Simulation summary

iridium monosilicide (IrSi) [#62], vacancy-assisted Y migration, Ir sublattice, paired with V_Ir, lattice parameters b < a < c by r²SCAN (remark: not checked against measurements; the host rearranges differently round the pair and the lone vacancy; in the lowest pair an atom of Si has filled the Ir vacancy and left its own site empty) => vacancy–solute binding energy, positive for attraction 0.76 eV
MoC [P-6m2], Ir migration by the vacancy mechanism, on C's site, paired with a vacancy of C by RPBE on r2SCAN geometries (remark: not checked against measurements; may not be converged with the cell's size; the host rearranges differently round the pair and the lone vacancy) => vacancy–solute binding energy, positive for attraction 1.14 eV
divanadium nitride (V<sub>2</sub>N) [#162], vacancy-assisted Bi migration, V-site substitutional–vacancy pair, vacancy also on the V site by RPBE on r2SCAN geometries (remark: not checked against measurements; the host rearranges differently round the pair and the lone vacancy) => vacancy–solute binding energy, positive for attraction 2.81 eV
tantalum disilicide (TaSi<sub>2</sub>) [#180], vacancy-assisted Cr migration, Ta-site substitutional–vacancy pair, vacancy also on the Ta site by PBEsol on r2SCAN geometries (remark: not checked against measurements) => vacancy–solute binding energy, positive for attraction 0.25 eV
WSi2 [I4/mmm], Rh migration by the vacancy mechanism, on W's site, paired with a vacancy of W by PBEsol on r2SCAN geometries (remark: not checked against measurements; may not be converged with the cell's size) => vacancy–solute binding energy, positive for attraction 0.26 eV
titanium diboride (TiB<sub>2</sub>) [#191], vacancy-assisted Re migration, Ti-site substitutional–vacancy pair, vacancy also on the Ti site by PBEsol on r2SCAN geometries (remark: not checked against measurements; may not be converged with the cell's size) => vacancy–solute binding energy, positive for attraction 0.81 eV
hafnium nitride (HfN) [#225], vacancy-assisted Os migration, N-site substitutional–vacancy pair, vacancy also on the N site by r²SCAN (remark: not checked against measurements) => vacancy–solute binding energy, positive for attraction 0.08 eV
TaN [P-6m2], La migration by the vacancy mechanism, on Ta's site, paired with a vacancy of Ta by r²SCAN (remark: not checked against measurements; may not be converged with the cell's size; a structure wasn't relaxed in its final electronic state) => vacancy–solute binding energy, positive for attraction 1.93 eV
purple plague (AuAl<sub>2</sub>) [#225], vacancy-assisted Ru migration, Al-site substitutional–vacancy pair, vacancy also on the Al site by PBEsol on r2SCAN geometries (remark: not checked against measurements) => vacancy–solute binding energy, positive for attraction 1.64 eV